First-principles data

trigonal Hf₃S₅Te (P3m1, #156) by r2SCAN+rVV10 (remark: without LO-TO splitting) => highest phonon wavenumber at q = 0 (without LO–TO splitting) 327 cm-1
orthorhombic AlGa₂NSb₂ (Imm2, #44) by HSE06 hybrid DFT (remark: without LO-TO splitting) => highest phonon wavenumber at q = 0 (without LO–TO splitting) 558 cm-1
tetragonal NbAlCa₂O₆ (I4/m, #87), in the Sr₂AlNbO₆ lattice by r2SCAN meta-GGA (remark: without LO-TO splitting) => highest phonon wavenumber at q = 0 (without LO–TO splitting) 803 cm-1
tetragonal Cu₄NiRu (P4/mmm, #123) by HSE06 hybrid DFT (remark: without LO-TO splitting) => highest phonon wavenumber at q = 0 (without LO–TO splitting) 259 cm-1
monoclinic ZnPb₂O₂Br₂ (C2/m, #12) by BEEF-vdW (remark: without LO-TO splitting) => highest phonon wavenumber at q = 0 (without LO–TO splitting) 551 cm-1
MoPt2-type Pt₂V, (010) plane strained biaxially by -0.75% by HSE06 hybrid DFT (remark: without LO-TO splitting) => highest phonon wavenumber at q = 0 (without LO–TO splitting) 242 cm-1
orthorhombic GaRuMg (Pmmm, #47) by r2SCAN meta-GGA (remark: without LO-TO splitting) => highest phonon wavenumber at q = 0 (without LO–TO splitting) 317 cm-1
1T-HfSe2 (P-3m1), +3% shear strain between [1-100] and [0001] by r2SCAN+D3(BJ) (remark: without LO-TO splitting) => highest phonon wavenumber at q = 0 (without LO–TO splitting) 222 cm-1